Calculated properties

amorphous Ga-Zn oxide (Ga:Zn = 2:1), O atom (bonded to 3 Ga and 1 Zn; 2.88 Å from the defect) at an O vacancy (charge 0; the missing O was bonded to 2 Ga and 2 Zn; nearest metals Ga at 1.6 Å, Ga at 1.8 Å, Zn at 2.5 Å, Zn at 2.6 Å and Zn at 2.8 Å) / DFT-r2SCAN (remark: such values missed their lab check; a learned potential made the glass) / quadrupole coupling C_Q of ¹⁷O -1.86 MHz / field-gradient asymmetry η 0.45
a-In-Zn-O (cation ratio In:Zn = 1:5), O atom (bonded to 4 Zn; 3.46 Å from the defect) at an O vacancy (charge +2; the missing O was bonded to 4 Zn; nearest metals Zn at 2.0 Å, Zn at 2.1 Å, Zn at 2.3 Å, Zn at 2.5 Å and Zn at 3.3 Å) / DFT-r2SCAN (remark: such values missed their lab check; a learned potential made the glass; includes a lasting rearrangement of the glass) / quadrupole coupling C_Q of ¹⁷O -2.94 MHz / field-gradient asymmetry η 0.05